Simulation summary

PBEsol+DMFT predicts that TiS3 [Cmcm] has a largest long-lived d-shell local moment in the paramagnetic state of 0.000 Bohr magnetons and an instantaneous d-shell moment (maximum over sites) of 1.487 Bohr magnetons.